{"formula": "As₂Te₃O₁₁", "sg": "P1̄, #2", "case": "(010)-oriented surface, top layer O (out of AsTeO), then O, O, AsTe (out of AsTeO) and O, from the bulk band edges", "xc": "r²SCAN+rVV10", "ionization potential (IP) [eV]": 7.5}
{"formula": "alpha-BaHf(PO₄)₂", "case": "(101)-oriented surface, top layer O, then O and 2 O, from the bulk band edges", "xc": "DFT (r2SCAN)", "ionization potential (IP) [eV]": 7.8}
{"formula": "AgHfF₅", "sg": "Immm, #71", "case": "(010)-oriented surface, top layer F, then AgHfF₃, from the bulk band edges", "xc": "DFT (r2SCAN)", "ionization potential (IP) [eV]": 7.3}
{"formula": "NiSi3P4", "sg": "I-42m", "case": "(001) surface, ending in half a plane of NiSi over 2 P, from the bulk band edges", "xc": "DFT (r2SCAN)", "ionization potential (IP) [eV]": 4.6}
{"formula": "Ag₂In₂TeS₃", "sg": "C2, #5", "case": "(001)-oriented surface, top layer S, then In, from the bulk band edges", "xc": "hybrid DFT (HSE06)", "ionization potential (IP) [eV]": 6.3}
{"formula": "Ba2Si", "sg": "Pnma", "case": "(001) surface, ending in Ba over Si, from the bulk band edges", "xc": "DFT (r2SCAN)", "ionization potential (IP) [eV]": 1.9}
{"formula": "Ba₃Zn₆Si₄TeO₂₀", "sg": "C2/m, #12", "case": "(100)-oriented surface, top layer 3 O, then BaZn₂Te, from the bulk band edges", "xc": "DFT (r2SCAN)", "ionization potential (IP) [eV]": 6.7}
{"formula": "orthorhombic perovskite lanthanum gallate", "case": "(011)-oriented surface, top layer a half-occupied layer of O, then a half-occupied layer of Ga, a half-occupied layer of O and LaO, from the bulk band edges", "xc": "DFT (r2SCAN)", "ionization potential (IP) [eV]": 6.8}
{"formula": "pentahydroborite (CaB₂O(OH)₆·2H₂O)", "case": "(100)-oriented surface, top layer a half-occupied layer of H, then O, H, a half-occupied layer of H and H, from the bulk band edges", "xc": "hybrid DFT (HSE06)", "ionization potential (IP) [eV]": 7.7}
{"formula": "Sn₂WO₅", "sg": "P2₁/c, #14", "case": "(100)-oriented surface, top layer O, then Sn, from the bulk band edges", "xc": "hybrid DFT (HSE06)", "ionization potential (IP) [eV]": 6.1}
{"formula": "Sr2ScO3F", "sg": "P4/nmm", "case": "(100) surface, ending in Sr2ScO3F over Sr2ScO3F, from the bulk band edges", "xc": "DFT (r2SCAN)", "ionization potential (IP) [eV]": 4.3}
{"formula": "SnSi₂O₆", "sg": "C2/c, #15", "case": "(110)-oriented surface, top layer O, then SnO, from the bulk band edges", "xc": "hybrid DFT (HSE06)", "ionization potential (IP) [eV]": 8.6}
{"formula": "LaBN₂", "sg": "P1̄, #2", "case": "(11̄0)-oriented surface, top layer a half-occupied layer of N, then B, from the bulk band edges", "xc": "DFT (r2SCAN)", "ionization potential (IP) [eV]": 4.3}
{"formula": "NASICON-type CuTi₂(PO₄)₃", "case": "(011̄2)-oriented surface, top layer a half-occupied layer of Cu, then O, from the bulk band edges", "xc": "hybrid DFT (HSE06)", "ionization potential (IP) [eV]": 7.2}
{"formula": "Ge₅Si₁₁", "sg": "Cm, #8", "case": "(001)-oriented surface, top layer a half-occupied layer of Ge, then Ge and Ge, from the bulk band edges", "xc": "hybrid DFT (HSE06)", "ionization potential (IP) [eV]": 4.7}
{"formula": "half-Heusler ZrCoBi", "case": "(110)-oriented surface, top layer ZrCoBi, then ZrCoBi, from the bulk band edges", "xc": "hybrid DFT (HSE06)", "ionization potential (IP) [eV]": 4.3}
{"formula": "BaCuScSeS2", "sg": "Cmcm", "case": "(100) surface, ending in BaCuScSeS2 over BaCuScSeS2, from the bulk band edges", "xc": "DFT (r2SCAN)", "ionization potential (IP) [eV]": 3.9}
{"formula": "Sr5Ge2P6", "sg": "Pbam", "case": "(110) surface, ending in Sr over P, Sr and GeP, from the bulk band edges", "xc": "hybrid DFT (HSE06)", "ionization potential (IP) [eV]": 2.2}
{"formula": "Cu₃VTe₂Se₂", "sg": "Cmm2, #35", "case": "(010)-oriented surface, top layer a half-occupied layer of Cu, then Se, from the bulk band edges", "xc": "hybrid DFT (HSE06)", "ionization potential (IP) [eV]": 4.6}
{"formula": "MgZnS₂", "sg": "Pmc2₁, #26", "case": "(100)-oriented surface, top layer ZnS, then MgS, from the bulk band edges", "xc": "hybrid DFT (HSE06)", "ionization potential (IP) [eV]": 7.4}
{"formula": "Ba₂PtO₃", "sg": "Immm, #71", "case": "(110)-oriented surface, top layer a half-occupied layer of O, then Ba₂PtO₂, from the bulk band edges", "xc": "hybrid DFT (HSE06)", "ionization potential (IP) [eV]": 4.1}
{"formula": "Ba₃Nb₆Si₄O₂₆", "sg": "P6̄2m, #189", "case": "(0001)-oriented surface, top layer Ba₃O₃, then 6 O, from the bulk band edges", "xc": "DFT (r2SCAN)", "ionization potential (IP) [eV]": 3.6}
{"formula": "double perovskite Ba₂CoWO₆", "case": "(100)-oriented surface, top layer a half-occupied layer of Ba, then O, from the bulk band edges", "xc": "hybrid DFT (HSE06)", "ionization potential (IP) [eV]": 3.9}
{"formula": "Ba2Ca2BiSbS", "sg": "I4mm", "case": "(110) surface, ending in half a plane of Ca over Ba2BiSbS, from the bulk band edges", "xc": "r²SCAN+rVV10", "ionization potential (IP) [eV]": 2.7}